1. Al(C2H5)3(a) → Al(C2H5)2(a) + C2H5(a) on Al-terminated Al3Ta(110) with 5.0 adsorbed C2H5 per nm², surface cell area 1.4 nm²: rev-vdW-DF2 (remark: this method missed its lab check on clean surfaces' barriers; the layer rearranges into a higher form than its reference, and a lower one may exist; no saddle, and the path may rise further) highest energy on the proposed pathway, relative to the vapor-phase reactant 1.31 eV
2. O vacancy with 2 H atoms added near the interface between Al2O3 and Ge(001), 0.4 Å from the upper (001) face of Ge, interface 1, into amorphous Al2O3: HSE06 (remark: one site in one model; the passivant doesn't stay bonded at the defect; not checked against measurements) passivation energy relative to H2 molecules (negative if exothermic) with the Fermi level at Ge midgap -1.19 eV
3. monoclinic hafnia (#14), Ba_{Hf}-N_{O} complex, charge +2, spin 1/2, on the O site with 3 Hf at a mean 2.08 Å, about C1 symmetry, nucleus: O with 3 Hf at 2.10 to 2.16 Å, 2.65 Å from the atom with the most spin: PBEsol on HSE06 geometries isotropic ¹⁷O HFCC -2.29 MHz, anisotropic ¹⁷O hyperfine coupling constant b (A∥ = a + 2b) -3.14 MHz, ¹⁷O quadrupolar coupling constant CQ 0.96 MHz, atomic spin population (Voronoi partitioning) 0.020 electrons
4. amorphous In-Ga-Zn oxide (In:Ga:Zn = 1:2:1), In atom (bonded to 5 O; 2.76 Å from the defect) at interstitial H (charge -1; as a hydroxyl; nearest metals Zn at 2.3 Å, Ga at 2.6 Å, In at 2.7 Å, In at 2.7 Å and In at 2.8 Å): LAK on r²SCAN geometries (remark: such values missed their lab check, which had only other elements; a learned potential made the glass; metals trap two of the electrons, and in HSE06 such forms are almost never as stable as charge +1; includes a lasting rearrangement of the glass; the sign means little, as η is near 1) C_Q (e²qQ/h) of ¹¹⁵In -254 MHz
5. amorphous In-Ga-Zn oxide (In:Ga:Zn = 1:1:2), In atom (bonded to 5 O; 3.74 Å from the defect) at an O vacancy (charge +2; the missing O was bonded to 2 In and 2 Zn; nearest metals Zn at 2.3 Å, In at 2.3 Å, In at 2.4 Å, Zn at 2.9 Å and Zn at 3.2 Å): LAK on r²SCAN geometries (remark: such values missed their lab check, which had only other elements; a learned potential made the glass; includes a lasting rearrangement of the glass) C_Q (e²qQ/h) of ¹¹⁵In -188 MHz
6. shorted FeCAP made of (001)-oriented Pca21 Hf0.5Zr0.5O2 and (100)-oriented, oxygen-terminated RuO2 electrodes, 8 cation planes thick, ordered alloy, rutile RuO2 strained to fit the film, abrupt single-domain model, polarization counted from cubic fluorite, with 1/2 H added for each outermost cation at its top interface: r²SCAN+rVV10 (remark: not checked against measurements; an electrode reconstructed) voltage on the top electrode that equalizes the depths of the two ferroelectric wells, to first order -0.47 V
7. ferroelectric LiTaO3 (R3c), Re on Li's site: r2SCAN (remark: this charge state isn't settled) Re–O nearest-neighbour bond length for charge +6 1.81 Å, off-center displacement of Re (charge state +6) 0.18 Å, Re–O nearest-neighbour bond length for charge +5 1.80 Å, off-center displacement of Re (charge state +5) 0.19 Å, Re–O nearest-neighbour bond length for charge +4 1.89 Å, off-center displacement of Re (charge state +4) 0.19 Å
8. β-phase ZrF4(-111), ligand transfer F* + AlH(CH3)2 → H* + AlF(CH3)2, which hands H to a top Zr atom (originally bonded to 6 F), 1.80 nm² surface cell: transition-state theory on ωB97M-V//r²SCAN+rVV10 (remark: r2SCAN+rVV10 missed its lab check on barriers; a higher saddle may lie on the way; a lower path may exist; the products lie above the transition state) log10 k_ads→TS (s⁻¹) at 150 °C, adsorbed state as reactant 6.7, log10 k_ads→TS (s⁻¹) at 250 °C, adsorbed state as reactant 7.9, log10 k_ads→TS (s⁻¹) at 350 °C, adsorbed state as reactant 8.8